Calculated properties

Crystal; Symmetry; System; Method; Remark; Result
gas-phase ion-pair formation e⁻ + HfMe(NMe2) → Hf(NMe2)⁺ + CH3⁻ + e⁻; -; -; r2SCAN-D4//ωB97X-D3(BJ); "not checked against measurements; the spin-orbit correction may lower a closed shell slightly too much"; thermochemical reaction threshold ΔE(0 K) 8.96 eV
amorphous In-Ga-Zn-O (In:Ga:Zn = 3:1:2); -; "In atom (neighbours O at 1.99, 2.15, 2.16, 2.17 and 2.24 Å; nearest metal Ga at 2.98 Å), defect-free, quenched sample 1"; r2SCAN; "not checked against measurements; a learned potential made the glass"; initial-state ΔBE(In 1s) vs. the In mean in the defect-free film 0.23 eV
AlN(0001) with its topmost Al atoms 75% NH₂-capped and 25% NH₃-capped, following MoOCl₄ chemisorption via N-H* + MoOCl₄ → N-MoOCl₃* + HCl; -; H2 adsorbed, 1.00 nm² cell; transition-state theory on rev-vdW-DF2//r2SCAN+rVV10; "not checked against measurements; the polar slab has an unscreened field; the precursor's own reaction is doubtful; the reference surface relaxed to a lower form"; "log10 of the molecular desorption rate constant in s⁻¹ at 150 °C 12.8; log10 of the molecular desorption rate constant in s⁻¹ at 250 °C 12.7; log10 of the molecular desorption rate constant in s⁻¹ at 350 °C 12.7; log10 of the molecular desorption rate constant in s⁻¹ at 450 °C 12.6"
amorphous Ga-Zn oxide (Ga:Zn = 2:1); -; "O atom (bonded to 2 Ga and 1 Zn; 2.56 Å from the defect) at an O vacancy (charge +2; the missing O was bonded to 3 Ga; nearest metals Ga at 2.4 Å, Ga at 2.5 Å, Ga at 2.6 Å, Ga at 2.8 Å and Zn at 3.0 Å)"; LAK on r2SCAN geometries; "such values missed their lab check; a learned potential made the glass; includes a lasting rearrangement of the glass"; ¹⁷O C_Q 4.88 MHz
MgAl₂O₄; Fd3̄m; brittle cleavage parallel to the (100) crystallographic plane, spinel structure, a corrugated cut whose sides interlock by 0.22 Å, with O outermost on both sides; r2SCAN; -; longitudinal elastic constant normal to the plane 288 GPa
amorphous oxide of In and Zn in the atomic ratio 2:1; -; In atom (bonded to 5 O at 2.10 to 2.23 Å), defect-free, quenched sample 2; HSE06 on r2SCAN geometries; "such values missed their lab check, which had only other elements; a learned potential made the glass"; QCC C_Q for In-115 229 MHz
the gas-phase reaction MoOF4 + Si(OH)2(OSiH3)2 → Mo(OSi(OH)(OSiH3)2)(OH)F4; -; "second reactant: a molecular model of a geminal silanol; surface modeled: silica"; PBE0-D3(BJ)//ωB97X-D3(BJ); not checked against measurements; H(products) − H(reactants) at 298 K 7.6 kJ/mol
Al(CH₃)₂F* dissociation to Al(CH₃)₂* + F* at the (110) surface of molybdenum; -; -; RPBE//rev-vdW-DF2; a pose with a barely broken bond is lower; activation energy from the adsorbed reactant 0.58 eV
single gas-phase pair of neutral Cu and Y atoms; -; lowest electronic state found, relative to the separate atoms; scalar-relativistic Hartree-Fock; not checked against measurements; "interaction energy ΔE_int at 1.2 Å 47.16 eV; interaction energy ΔE_int at 1.3 Å 30.70 eV; interaction energy ΔE_int at 1.4 Å 20.28 eV; interaction energy ΔE_int at 1.5 Å 13.68 eV; interaction energy ΔE_int at 1.6 Å 9.453 eV; interaction energy ΔE_int at 1.8 Å 4.866 eV"
an isolated pair of neutral V and Pd atoms; -; lowest electronic state found, the interaction energy over the bare nuclei's repulsion; scalar-relativistic r2SCAN; not checked against measurements; "screening function at r = 0.6 Å 0.0389; screening function at r = 0.7 Å 0.0251; screening function at r = 0.8 Å 0.0164"
the reaction SiH3Cl* → SiH3* + Cl* on Ni/Si-terminated NiSi(111); -; -; RPBE//rev-vdW-DF2; "a lower path, on which other bonds change too, may exist; the reactant is unbound in this method, so this means little"; activation energy from the adsorbed reactant 0.61 eV
beta-Si₃N₄; -; selenium incorporated on the nitrogen sublattice, charge +1, on the N site with 3 Si at 1.73 to 1.74 Å, atom: N with 4 Si at 1.81 to 2.13 Å, 4.4 Å from the defect; r2SCAN ΔSCF; such values missed their lab check; "nitrogen 1s core-electron binding energy minus its value at the same site in the defect-free lattice 1.36 eV; N 1s core-level shift with respect to the site-averaged pristine bulk value 1.46 eV; initial-state contribution to the N 1s core-level shift relative to the same site in the perfect crystal 1.60 eV; final-state contribution to the N 1s core-level shift relative to the same site in the perfect crystal -0.24 eV"
gaseous FeCp(CO)⁺; -; quintet, cation of: carbonyl(cyclopentadienyl)iron; r2SCAN-D4//ωB97X-D3(BJ); a ground state's spin is unsure; ΔE_elec(triplet − quintet) -0.03 eV
beta-SiC; -; phosphorus incorporated on the silicon sublattice complexed with interstitial hydrogen, in its lowest form at each charge; DD-r2SCAN; "the pair may not be bound; not checked against measurements"; "relaxation volume ΔV_rel of the +2 charge state, Fermi energy at the valence band edge -0.1 Å³; relaxation volume in charge state +2 with the Fermi level at the conduction band minimum -0.7 Å³; (dE_f/dε_∥)_min over orientations, (001) biaxial strain, tension positive, q = +2, E_F = E_VBM -8 meV/%; upper bound over defect orientations of the formation energy change per unit tensile biaxial strain in the (001) plane, charge +2, Fermi level at VBM 24 meV/%; lowest slope of formation energy vs. tensile strain among defect orientations, uniaxial stress along [110], charge +2, Fermi level at the valence band maximum -26 meV/%; max ∂E_form/∂ε for [110] uniaxial stress, tension positive, maximum taken over orientations, charge state q = +2, ε_F = VBM 27 meV/%"
bare α-Al2O3(0001); -; "O atom (in C3H5O2; bonded to C; accepting an H bond from O) of reacted EtCOOH (split into C3H5O2 (on Al) and H (on O)), coverage 0.73 per nm²"; r2SCAN on r2SCAN+rVV10 geometries; other products may be lower; "net Bader charge of the oxygen atom in the ground state -1.23 e; O Bader charge (core-hole state, incl. hole charge) -0.71 e; adsorbate's uptake of Bader electrons in response to core ionisation (overstates the charge transfer) 0.12"
gas-phase dissociative ionization e⁻ + GaMe3(OH2) → GaMe3 + H2O⁺ + 2 e⁻; -; -; B2GP-PLYP-D3(BJ)//ωB97X-D3(BJ); not checked against measurements; thermochemical reaction threshold ΔE(0 K) 12.86 eV
H elimination from cyclo[CH₂CH₂CH₂CH₂CH]* to give cyclo[CH₂CH₂CH₂CHCH]* + H* on the Si-terminated (112) face of tetragonal MoSi₂; -; -; r2SCAN+rVV10//rev-vdW-DF2; "the same calculation in rev-vdW-DF2 missed its lab check; the barrier may be too low, as DFT didn't follow the whole path"; activation energy from the adsorbed reactant 1.77 eV
reaction of SiH₄* with Cl* to form SiH₃* and HCl* on Si-terminated C49-TiSi₂(021) (cell with a < c < b); -; -; rev-vdW-DF2; not checked against measurements; reaction energy at infinite separation of the adsorbed species 0.51 eV
the gas-phase reaction TaF5(PH3) → TaF5 + PH3; -; -; PBE0-D3(BJ); -; "d(Ta-P) to the leaving ligand in the reactant 2.791 Å; total Wiberg-Mayer bond order to the dissociating ligand 0.39; relaxed bond force constant k_relaxed for the bond that dissociates 63 N/m; q_Bader(LG), reactant (LG = leaving group) 0.16 e; vertical electronic dissociation energy (unrelaxed fragments) 100 kJ/mol"
product complex in the MoOCl₃ + CH₃Cl abstraction channel of the gas-phase MoOCl₄ + CH₃ reaction; -; doublet; ωB97X-D3(BJ); -; "entropy minus the summed entropies of the isolated reactants, all at 1 bar and 298 K -119.1 J/(mol K); sum of Hirshfeld charges on the atoms of the first reactant -0.16 e; spin density summed over the first reactant's atoms 1.00"
a regular Zn-O bond near the interface of amorphous Al2O3 on amorphous InGaZn4O7; -; 0.2 Å into the amorphous Al2O3 from interface 1, total charge 0, reaction: among the atoms of Zn-O + HF, a step that breaks Zn-O, O-H, O-Al, Al-O, Al-O, Al-O, Al-O and F-H and forms Ga-O, O-Al, O-Al, O-Al, Al-O, Al-F, Al-O, Al-O, Al-O, Al-F, Al-O and O-H; r2SCAN+rVV10; "one path at one site in one model; a more direct path may be much lower; an end point may not be fully relaxed; more than one step, with one saddle converged; not checked against measurements"; saddle-point energy relative to the neutral site and HF at infinite separation 0.25 eV
polar orthorhombic (Pca21) ZrO₂ with Sb on 12.5% of the cation sites and compensating vacancies on 3.12% of the O sites; -; stress-free, one quasi-random Zr28Sb4O62 cell, uniform polarization reversal with oxygen crossing the cation planes, through Pbcm; r2SCAN; not checked against measurements; "energy barrier for polarization reversal 172.3 meV per formula unit; E_reversed − E_initial (dopants fixed in place) 34.5 meV per formula unit; spontaneous polarisation along c, taken as half the switched charge 77.0 μC/cm2"
bixbyite In₂O₃; -; indium vacancy complexed with interstitial hydrogen, charge -1, spin 1/2, on the In site with 6 O at a mean 2.19 Å, about C1 symmetry, nucleus: In with 6 O at 2.06 to 2.29 Å, 2.29 Å from the atom with the most spin; DD-PBE0 on HSE06 geometries; this charge is never the stable one; site spin magnetisation (Voronoi-cell integration) -0.005 electrons
calcium- and hafnium-codoped wurtzite AlN, with 8.33% and 8.33% of cation sites occupied, respectively; -; (0001) film at +3% biaxial strain, one quasi-random Al40Ca4Hf4N48 cell, single domain; LDA; not checked against measurements; "piezoelectric stress coefficient e33 2.83 C/m2; piezoelectric stress coefficient e31 -0.60 C/m2; piezoelectric stress coefficient e15 -0.17 C/m2; effective e31 of a clamped film -2.30 C/m2"
CH₃C(CH₂)OH* dissociation to CH₃C(CH)OH* + H* at the (101̄1) surface of ruthenium; -; -; harmonic transition-state theory on RPBE//rev-vdW-DF2; -; "decadic logarithm of the forward rate coefficient in s⁻¹ at 200 °C 10.3; decadic logarithm of the forward rate coefficient in s⁻¹ at 300 °C 10.8; decadic logarithm of the forward rate coefficient in s⁻¹ at 400 °C 11.2; lg(k_rev/s⁻¹) at 300 °C, site-normalised, unit coverages 6.2; reactive sticking coefficient at 300 °C (log10) -3.1"
single gas-phase pair of neutral Sc and Pt atoms; -; lowest electronic state found, head-on collision, by centre-of-mass energy; scalar-relativistic LDA; "not checked against measurements; lacks spin-orbit coupling, which matters here"; "distance of closest approach at 1 eV 1.577 Å; distance of closest approach at 3 eV 1.538 Å; distance of closest approach at 10 eV 1.439 Å; distance of closest approach at 30 eV 1.285 Å; distance of closest approach at 100 eV 1.064 Å"
Ba₃Ga₂Al₃; P6₃/mmc; r2SCAN structure; LAK + Boltzmann transport with a constant mean free path; not checked against measurements; "three-axis average of the transverse orbital MR at a field-mean free path product of 100 T nm 2.1 %; three-axis average of the transverse orbital MR at a field-mean free path product of 1000 T nm 46 %; longitudinal orbital MR ratio [ρ(B) − ρ(0)]/ρ(0) at Bℓ = 100 T nm, three-axis mean 1.0 %; longitudinal orbital MR ratio [ρ(B) − ρ(0)]/ρ(0) at Bℓ = 1000 T nm, three-axis mean 13 %"
D1a WNi₄; -; r2SCAN structure; LAK + Boltzmann transport with a constant relaxation time; the same calculation in r2SCAN missed its lab check on Hall coefficients for a constant mean free path; "ordinary low-field Hall coefficient R_H for B ∥ a at 295 K (negative for electrons) 3.79 ×10⁻¹⁰ m³/C; low-field ordinary R_H (295 K, H ∥ c) 1.64 ×10⁻¹⁰ m³/C; ordinary ⟨R_H⟩ (295 K, B → 0, orientation average) 3.08 ×10⁻¹⁰ m³/C"
α-quartz SiO2; P3221; Mg on Si's site next to interstitial H, net spin 0 μB at charge +1 and 1 μB at charge 0, in a metastable form at charge 0; HISS; "it has rearranged away from the named sites; a lower electronic state was found; such values missed their lab check"; "relaxation energy in charge state +1, from the equilibrium geometry of charge state 0 3.85 eV; relaxation energy in charge state 0, from the equilibrium geometry of charge state +1 5.45 eV"
one Ru interstitial in organosilicate glass (SiCOH) with one CH3 per Si; -; charge -1, Fermi level at mid-gap, mean over cells' lowest sites; PBEsol on r2SCAN geometries; "not checked against measurements; the glass is a bond-switching model"; "heat of solution relative to bulk Ru 6.05 eV; solution energy relative to an isolated Ru atom -1.72 eV"
hafnon (HfSiO₄); -; phosphorus incorporated on the silicon sublattice complexed with a hafnium vacancy, charge -1, C1 symmetry, local vibrational mode: the 2nd highest of 2 found about its light atoms, in a phonon gap; r2SCAN; "its lab check passed, but had no case like this; further local modes may be missing; may lie within the host's longitudinal optical band"; isotopic shift in harmonic frequency when the defect's ¹⁶O is replaced by ¹⁸O -14.2 cm⁻¹
dissociation of adsorbed IrCl into adsorbed Ir and Cl on Ir(111) with 16.5 preadsorbed Si atoms per nm²; -; 1.03 nm² cell; harmonic transition-state theory on r2SCAN+rVV10//rev-vdW-DF2; "the same calculation in rev-vdW-DF2 missed its lab check on clean surfaces' barriers; the surface itself rearranges; the layer rearranges into a lower form than its reference; an adsorbed state may be short-lived; the layer has a lower arrangement that the search missed; the saddle has no imaginary mode on a rigid slab; counts from the reactant's rearranged layer; the top may be too high, as its layer is in a higher form than the reactant's; the layer is metastable"; "decadic logarithm of the forward rate coefficient in s⁻¹ at 200 °C 5.2; decadic logarithm of the forward rate coefficient in s⁻¹ at 300 °C 6.5; decadic logarithm of the forward rate coefficient in s⁻¹ at 400 °C 7.4"